Sr2CdAlBi4 intermetallic (I-4m2), -3% biaxial strain parallel to (001) by DFT (PBE) -> volume 31 A^3/atom